Simulation summary

Compound, Space group, Case, Method, Result
hexagonal HfW₂, "P6₃/mmc, #194", spin polarisation off, r²SCAN, calculated bandgap energy 0.00 eV
orthorhombic AgMg₂NiFe₂O₄(BO₃)₂, "Pbam, #55", -, r2SCAN+U, mass density 4.73 g cm⁻³; energy relative to competing phases 43 meV per atom